PET-OMat-S+D3(BJ) (machine-learned potential) predicts that monoclinic Ag2CO3 (shear strain of +0.75% between the [001] and [010] directions) (remark: without LO-TO splitting) has a maximum zone-center phonon frequency (no LO-TO splitting) of 1482 cm-1.
evGW0@r2SCAN predicts that AlBN2 (R3m) (+0.75% shear strain between [1-100] and [0001]) has a computed bandgap of 4.36 eV.
r2SCAN meta-GGA predicts that Z phase (CrNbN) has a ΔEf of -0.81 eV atom⁻¹.
DFT (PBEsol) predicts that Mg2CdZnO4 (Pmmm) has a minimum optical phonon frequency ω_min at the Γ point (imaginary modes negative) of 120.2 cm-1.
BEEF-vdW predicts that AlInSc2N4 (#99) has an average electron effective mass of 0.30 m_e.
DFT (PBEsol) predicts that Y2Ga2BN5 (#44) has a V/N of 12.4 A^3/atom.
rVV10 gives PtMoS3Te (#156) a minimum optical phonon frequency ω_min at the Γ point (imaginary modes negative) of 24.78 cm-1.
DFT (PBEsol) gives K2CoO2F (P-3m1) a bulk modulus B of 102 GPa.
PET-OMAD-S (machine-learned potential) gives Zr2Si2TeSe (#99) (-1% equibiaxial strain in (110)) (remark: without LO-TO splitting) a maximum zone-center phonon frequency (no LO-TO splitting) of 324 cm-1.
vdW-DF2 gives AlMnF5 (#71) a largest local magnetic moment (spin contribution) of 4.575 μB. In experiments on AlMnF5 (phase not stated), the ordered moment is 4.05 μB (for Mn, 1.2 K).
GAM predicts that Hg5Se2Te3 (#160) (under uniaxial strain of +1.5% in the [1-100] direction) has a V/N of 37.0 A^3/atom.
HSE06 hybrid DFT predicts that Ge3Sn2SeTe4 (I4mm) has a ΔEf of -0.11 eV atom⁻¹.
HSE06+D3(BJ) gives bismuthinite (Bi2S3) (under uniaxial strain of -1.6% in the [001] direction) a computed direct gap Eg,dir of 1.863 eV, a strain energy of 1.236 meV/atom and a uniaxial tensile stress (negative in compression) of -1.062 GPa. Experimentally, Bi2S3 (Pnma) has a smallest direct gap of 1.7 eV (electrodeposited film).
vdW-DF2 predicts that Co8Pd (#139) has a net magnetization of 1.50 μB/atom.
DFT (PBEsol) gives LuLaO3 (#156) (at a pressure of 12 GPa) a V/N of 13.2 A^3/atom.
DFT (PBEsol) gives rhombohedral Al4C3 (under uniaxial strain of -3% in the [1-100] direction) a strain energy of 9.558 meV/atom and a uniaxial tensile stress (negative in compression) of -8.809 GPa.